Simulation summary

Crystal  Space group  System  Method  Remark  Formation energy [eV/atom]
Ag6Cu3Al5Sn  Fmm2, #42  -  r2SCAN+D3(BJ)  -  0.12
Ti3Ni3Ge2Si  P-62m, #189  -  HSE06  doubtful: it includes the strain energy of another functional's geometry  -0.74
CaAu2In  P63/mmc  -  r²SCAN  -  -0.68
NbSe2Br2  C2/m, #12  2D sheet, 1-layer slab  MS1  doubtful: it includes the strain energy of another functional's geometry  -0.82
Ti3SiO8  P3m1, #156  -  SevenNet-l3i5+D3(BJ) (machine-learned potential)  -  -2.87
Pt2Co2SiGe  P4mm, #99  -  LDA  -  -0.47
Na2GeS3  P21/c, #14  -  r²SCAN  -  -1.02
In3Se4  R-3m, #166  2D sheet, 1-layer slab  LDA  -  -0.50
Ga5N3As2  C2, #5  -  r²SCAN  -  -0.34
Rb2MgCdF6  Fm-3m, #225  -  HSE06  -  -2.98
CdTaNbO6  Cm, #8  -  r²SCAN  -  -2.69
Y2C3N6  C2/m  -  BLYP  -  -1.00